Simulation summary

The (100) surface of Y2Si3N4O3 (P-42_1m) (11.5 Å film) was studied in PBE, where its surface energy equals 2.4 J/m2.